| compound | system | theory | remark | segregation energy from a substitutional site in bulk Ir (negative if bound) [eV] |
|---|---|---|---|---|
| sulfur impurity at the CSL Σ9 (114)[1-10] symmetric tilt boundary in fcc iridium | X_Ir substitutional at the GB, distance to GB plane 1.2 Å, one X atom per 1.25 nm² | DFT (r2SCAN) | this method missed its lab check | -1.30 |